First-principles data

* TaCo4Ir (F-43m, No. 216): r2SCAN meta-GGA imaginary part of the interband dielectric function at 3 eV 22, imaginary part of the interband dielectric function at 5 eV 10
* La5Bi4Te (Immm, No. 71): r2SCAN+rVV10 imaginary part of the interband dielectric function at 3 eV 11, imaginary part of the interband dielectric function at 5 eV 10
* Rh2Pd (P-3m1, No. 164): r2SCAN meta-GGA imaginary part of the interband dielectric function at 0.5 eV 225, imaginary part of the interband dielectric function at 0.75 eV 121, imaginary part of the interband dielectric function at 1 eV 67, imaginary part of the interband dielectric function at 1.25 eV 44, imaginary part of the interband dielectric function at 1.5 eV 34, imaginary part of the interband dielectric function at 2 eV 25
* Sc4In3Sn (Pmm2, No. 25): r2SCAN meta-GGA imaginary part of the interband dielectric function at 3 eV 8.5, imaginary part of the interband dielectric function at 5 eV 14